{"compound": "AlF2 adsorbed on the Al-terminated (110) surface of γ-TiAl", "method": "RPBE//rev-vdW-DF2", "remark": "the same calculation in rev-vdW-DF2 missed its lab check", "formation energy (against Al(s), HF(g) and H2(g)) [eV]": -3.46}
{"compound": "Ta(HBr)(NH)Br3 adsorbed on (10-11)-oriented ε-TaN terminated by nitrogen atoms", "method": "rev-vdW-DF2", "remark": "this method missed its lab check", "formation energy (against Ta(s), HBr(g), NH3(g) and H2(g)) [eV]": -7.17}